## zincblende CdTe, +2% biaxial strain in the (110) plane, other dimensions held
HSE results
theoretical Eg^dir: 1.319 eV
expt.: unstrained CdTe (cubic, F-43m): band gap = 1.44 eV (direct)

## tetragonal SnCu2SiS4 in I-42m, tetragonal
HISS results
theoretical Eg^dir: 2.253 eV
hole conductivity effective mass (directional harmonic mean): 0.411 m_0